Pt2SnS6 (#156); r2SCAN+rVV10; density 6.33 g/cm³; cohesive energy 4.26 eV/atom
SmTm9Bi2Pt2Sn7Ge2SiO42 (#12); DFT-r2SCAN; density 8.68 g/cm³; energy above competing phases 41 meV/atom
Li2Ba4SrGa2P4H2S2 (#44); DFT-r2SCAN; magnetic moment 0.00 μB/atom
Ta7Ru5 (#164); DFT-r2SCAN; volume 16.0 Å³/atom